DFT-PBEsol gives Ba4SeS2Te (Pmmm, no. 47) a lowest ω_opt(Γ) (< 0 if imaginary) of 41.14 cm-1, a one-third of the trace of the high-frequency dielectric tensor of 5.481 and a polarization-averaged long-wavelength refractive index of 2.341.
PET-OMat-S (machine-learned potential) predicts that tetragonal SiS2 (I-42d) (+0.5% uniaxial strain along [100]) has a lowest ω_opt(Γ) (< 0 if imaginary) of 107.0 cm-1.
DFT-PBEsol gives Ti4TaAg3 (P4/mmm, no. 123) a lowest ω_opt(Γ) (< 0 if imaginary) of 51.35 cm-1.
hybrid DFT (HSE06) gives MgCd3SeTe3 (P3m1, no. 156) (-0.75% uniaxial strain parallel to [11-20]) a lowest ω_opt(Γ) (< 0 if imaginary) of 25.83 cm-1.
MACE-MPA-0 (machine-learned potential) predicts that Ca2Au3Si (R-3m, no. 166) has a lowest ω_opt(Γ) (< 0 if imaginary) of 25.74 cm-1.
DFT-PBEsol gives Ba2SrAs2 (P-3m1, no. 164) (ε_biax = -0.75% in the (0001) plane) a lowest ω_opt(Γ) (< 0 if imaginary) of 69.62 cm-1.
PET-OMat-S+D3(BJ) (machine-learned potential) gives Mg2HgZn2Se5 (R3m, no. 160) (+1% uniaxial strain parallel to [11-20]) a lowest ω_opt(Γ) (< 0 if imaginary) of 19.70 cm-1.
PET-MAD-S 1.6 (machine-learned potential) predicts that Mg6Pd2Zn (P-3m1, no. 164) has a lowest ω_opt(Γ) (< 0 if imaginary) of 37.70 cm-1.